Simulation summary

CaTaO₂N in Pmc2₁, no. 26; DFT-HSE06; formation energy -2.5 eV per atom
Fe-Ir compound Fe₃Ir in P4/mmm, no. 123; OFR2; formation energy 0.0 eV per atom
cesium magnesium hydride (Cs₂MgH₄) in Pnma, no. 62; r²SCAN+rVV10; formation energy -0.3 eV per atom
ordered Mg₀.₅Cd₀.₂₅Zn₀.₂₅S in I4̄2m, no. 121; DFT-HSE06; formation energy -1.2 eV per atom
silver cadmium tin telluride (Ag₂CdSnTe₄) in I4̄2m, no. 121; r²SCAN+rVV10; formation energy -0.2 eV per atom
Mn5Fe5Si6 in Amm2; DFT-r2SCAN; formation energy -0.3 eV per atom
Hf₅Si₃N in P6₃/mcm, no. 193; DFT-r2SCAN; formation energy -1.1 eV per atom
K₃B₅O₈(OH)₂ in C2, no. 5; r²SCANh; formation energy -2.3 eV per atom
Ca3Rh4Ge4 in Immm; DFT-r2SCAN; formation energy -0.8 eV per atom
chalcopyrite AgGaS₂; HSEsol; formation energy -0.6 eV per atom; vs observed: formation enthalpy = -302.8 kJ/mol (298 K, EMF)
calcium scandium oxide (CaSc₄O₆) in Cmcm, no. 63; DFT-r2SCAN; formation energy -3.5 eV per atom
trigonal Te in P3121; r²SCAN+rVV10; formation energy 0.0 eV per atom; vs observed: Te (amorphous): formation enthalpy = 2.7 kcal/mol (298 K, relative to crystalline Te)
Sc-Co-Sn compound ScCoSn in Pnma, no. 62; DFT-r2SCAN; formation energy -0.5 eV per atom
neodymium titanium tantalum oxide (NdTiTaO₆) in Pna2₁, no. 33; r²SCANh; formation energy -3.5 eV per atom
aluminum hafnium nitride (Al₂Hf₅N₃) in R3̄m, no. 166; DFT-r2SCAN; formation energy -1.3 eV per atom
Na-Cu-Sn compound NaCuSn₂ in Cmcm, no. 63; DFT-r2SCAN; formation energy -0.1 eV per atom